Simulation summary

Task: estimate the PBEsol on r2SCAN+rVV10 geometries result for a vacuum-separated HfO2 (001) slab containing 6 cation planes and constructed from the non-centrosymmetric orthorhombic structure (space group Pca2_1) (polar c axis, 1×2 cell, 2 OH⁻ on the P+ face and 2 H⁺ on the P− face, 2 Lu_Hf + 1 V_O per 52 Å² cell, Lu in the outermost cation layer of the P− face) (remark: not checked against measurements; sensitive to the arrangement of H).
Answer: change in vacuum-level discontinuity on dopant incorporation (surface with positive polarization charge minus surface with negative polarization charge) 0.16 eV

Q: What does r2SCAN+rVV10 give for a vacuum-separated HfO2 (001) slab containing 6 cation planes and constructed from the non-centrosymmetric orthorhombic structure (space group Pca2_1) (polar axis c, 1×2 cell, with 2 × (OH⁻ added on the positive face and H⁺ added on the negative face), doped with 1 La for Hf and 1 interstitial H per 52 Å² cell, dopants in the middle layers) (remark: not checked against measurements; sensitive to the arrangement of H; its sign can depend on which middle layer the dopants took)?
A: The change in vacuum-level discontinuity on dopant incorporation (surface with positive polarization charge minus surface with negative polarization charge) is -1.16 eV.

Q: What does r2SCAN on r2SCAN+rVV10 geometries give for a vacuum-separated HfO2 (001) slab containing 6 cation planes and constructed from the non-centrosymmetric orthorhombic structure (space group Pca2_1) (c-axis polarization, 1×2 cell (52 Å²) containing 1 O vacancy and 1 Ca in place of Hf, the dopants in the outermost cation plane on the P+ side, with 2 OH⁻ adsorbed on P+ and 2 H⁺ on P−) (remark: not checked against measurements; sensitive to the arrangement of H)?
A: The change in vacuum-level discontinuity on dopant incorporation (surface with positive polarization charge minus surface with negative polarization charge) is 0.82 eV.

Q: What does r2SCAN+rVV10 give for a vacuum-separated ZrO2 (001) slab containing 6 cation planes and constructed from the non-centrosymmetric orthorhombic structure (space group Pca2_1) (polar axis: c, cell: 1×2 (53 Å²), adsorbates per cell: 2 OH⁻ on the positive face and 2 H⁺ on the negative, doping per cell: 1 Ge_Zr, dopant position: outermost cation layer of the negative face) (remark: not checked against measurements; sensitive to the arrangement of H)?
A: The change in vacuum-level discontinuity on dopant incorporation (surface with positive polarization charge minus surface with negative polarization charge) is -0.98 eV.